Pb4ZnS3Se2 [No. 139] by PET-OMAD-S (machine-learned potential) (remark: without LO-TO splitting) -> highest-frequency Γ mode without LO–TO splitting 326 cm⁻¹
AsAl2CNO [No. 166] by r2SCAN -> average volume per atom 11 Å^3/atom
PbNi4La [No. 65] by r2SCAN (remark: doubtful: it includes the strain energy of another functional's geometry) -> E_form -0.2 eV/atom
Ta4Li3NaO12 [No. 204] by SevenNet-l3i5 (machine-learned potential) -> G_VRH 94.56 GPa, modulus of elasticity (Hill average) 227.9 GPa, C11 308.5 GPa, C12 38.94 GPa, C44 74.34 GPa, VRH Poisson's ratio 0.205
Ir7Sn [Fm-3m] by r2SCAN (remark: doubtful) -> density of electronic states g(E) within roughly 0.2 eV on either side of the Fermi level 0.695 states/eV per atom
Zn3Cr [No. 139], ferromagnetic by HSE06 -> calculated electronic band gap 0.0 eV
AlInN2 [No. 164] by HISS -> electron effective mass 0.27 m_e
YBi2S4Cl [No. 12] by HSE06 -> calculated E_g (direct) 2.827 eV
Zn2AuPtLa [No. 129] by r2SCAN -> density of electronic states g(E) within roughly 0.2 eV on either side of the Fermi level 0.574 states/eV per atom
InAuCuPd [No. 47] by PET-OMat-S (machine-learned potential) -> average volume per atom 16 Å^3/atom
Fe5Pt4Mn [P4/mmm] by BEEF-vdW -> density of electronic states g(E) within roughly 0.2 eV on either side of the Fermi level 0.651 states/eV per atom, spin polarization P close to the Fermi level 0.51 %, maximum local spin moment 3.104 Bohr magnetons
CoReGe [No. 189] by HSE06 -> calculated electronic band gap 0.0 eV